Calculated properties

* MgO, Mg-site As, q = +3: PBEsol interatomic separation r(As-O) for the 6 O atoms closest to As 1.88 Å, stretching force constant between arsenic and each of its 6 nearest oxygen atoms 6.0 eV/Å²